Calculated properties

crystal	system	functional	remark	Si 2p core-level shift with respect to the mean binding energy in the silicon interior [eV]
Si(001)–SiO₂ interface	Si atom (bonded to 3 O at 1.62 to 1.64 Å and 1 Si at 2.42 Å; 1.3 Å into the amorphous SiO2 from the interface) in a stack	HSE06 ΔSCF	atoms' shifts narrowly missed their lab check; one small model of the interface; the frozen core made Si's shifts 12% too large in test molecules; includes this model's interface dipole	2.89